Within PBEsol, a (010)-oriented film of MoPt5 (about 12 Å thick, with Ir for the outermost Pt) is found to have a D(E) averaged from about 0.2 eV below to about 0.2 eV above E_F of 1.050 states/eV per atom.

Ge3Sc5 (P63/mcm, #193) was studied in HISS, where its D(E) averaged from about 0.4 eV below to about 0.4 eV above E_F equals 0.402 states/eV per atom.

The (010) surface of MoNiB2 (P21/m) (4.5 Å film) was studied in LDA, where its vacuum work function equals 5.05 eV.

Within rev-vdW-DF2, Bi(Pb) (site 1 of 3) in CdPb3Se6Sn2 (P1, #1) (1 in 6) is found to have a calculated widest gap in the density of states around E_F of 0.238 eV and a calculated energy gap between occupied and unoccupied states of 0.000 eV.

Within r²SCAN, V(P)[0] (next to 4 Nb and 2 Ta) in AsNbPTa (Pc, #7) (32-atom cell, from the pure elements) is found to have a formation enthalpy of 4.71 eV.

Within PBEsol+DMFT, InPd2Zr (P4/mmm, #123) is found to have a max. long-lived d moment (PM state) of 0.027 μ_B, a max. instantaneous d moment of 0.768 μ_B and a quasiparticle mass enhancement of 1.012.

Within PBEsol, Cd8O16TiZr3 (P2, #3) is found to have an E_onset (α = 10 μm⁻¹) of 3.023 eV, a reflectance R at λ = 589 nm of 18.13 %, a RI at 589 nm of 2.483, a k at 589 nm of 0.019, a RI at 193 nm of 1.960 and a k at 193 nm of 1.098.

In2Ta5Ti (I4/mmm, #139) was studied in PBEsol+DMFT, where its max. long-lived d moment (PM state) equals 0.142 μ_B, its max. instantaneous d moment equals 1.589 μ_B and its quasiparticle mass enhancement equals 1.038.

Within MACE-MPA-0 (machine-learned potential), the (110) surface of V4Mo5 (C2/m) (7.4 Å film) is found to have a surface energy γ of 3.25 J/m².

Within r²SCAN, GeMoRu(11-20) surface (P-6m2, #187) (4.2 Å film) is found to have a surface energy γ of 2.17 J/m².

Ge(Ga) (site 1 of 3) in Ca2Ga4InPt3 (C222, #21) (1 in 12) was studied in HSE12s, where its D(E) averaged from about 0.4 eV below to about 0.4 eV above E_F equals 0.381 states/eV per atom.

V4GaSiN2 (P-6m2) was studied in optB88-vdW, where its D(E) averaged from about 0.4 eV below to about 0.4 eV above E_F equals 0.769 states/eV per atom.

Within r²SCAN, L12 Ir3Ti is found to have a D(E) averaged from about 0.4 eV below to about 0.4 eV above E_F of 0.693 states/eV per atom.

Within r²SCAN, the (10-10) surface of CoNi2Zn (R-3m) (4.3 Å film) is found to have a D(E) averaged from about 0.2 eV below to about 0.2 eV above E_F of 0.949 states/eV per atom, a spin polarization near the Fermi level of -57.18 % and a largest atomic spin magnetic moment of 2.096 μ_B.

V(Y)[0] in Al3GePt4Y2 (P-4m2, #115) (30-atom cell) was studied in MS1, where its D(E) averaged from about 0.4 eV below to about 0.4 eV above E_F equals 0.454 states/eV per atom.

Within HSE06, ordered NbAs0.375P0.625 (Pmm2, #25) is found to have a D(E) averaged from about 0.4 eV below to about 0.4 eV above E_F of 0.169 states/eV per atom.

Within PBEsol, La substituting for Eu in EuIrAl4Si2 (P4/mmm) (1 in 4) is found to have a unit cell dimension a of 4.188 Å, a lattice parameter c of 8.134 Å, an average distance from the impurity site to the 16 nearest atoms of 3.305 Å and a change in cell volume per atom of 0.361 %.

orthorhombic ClO4Tl(100) surface (Pnma, #62) (9.3 Å film) was studied in HISS, where its VBM depth below vacuum equals 8.92 eV.

Within r²SCAN, Te(S) (site 1 of 3) in ordered PbS0.5Se0.5 (Pm, #6) (1 in 12) is found to have a substitutional energy of 0.45 eV.

Within rMS-RPBEl, S(O) in AsBa2O6Sc (Fm-3m, #225) (1 in 24) (remark: doubtful: it includes the strain energy of another functional's geometry) is found to have a substitutional energy of 4.02 eV.

CaGaNi2(10-10) surface (P63/mmc, #194) (10.6 Å film) was studied in vdW-DF3-opt1 (remark: doubtful: it includes the strain energy of another functional's geometry), where its surface energy γ equals 1.74 J/m².

Within HSE12s, V(Al)[0] in AlAu2La2 (P4/mbm, #127) (30-atom cell) is found to have a D(E) averaged from about 0.4 eV below to about 0.4 eV above E_F of 0.609 states/eV per atom.

Within rSCAN, AsO6PSc2 (R3m, #160) is found to have an atomic volume of 14.3 Å³/atom.

Within LDA, Hf(Zr) (14-fold site) in Si3Zr5 (Fmmm, #69) (1 in 20) (remark: doubtful: it includes the strain energy of another functional's geometry) is found to have a substitutional energy of 0.13 eV.